Computed values

According to PBE+D3, a neutral Si vacancy (next to 2 C) in CSi3 (P-4m2) (32-atom cell) has a density of states within about 0.4 eV of the Fermi level of 0.193 states/eV per atom.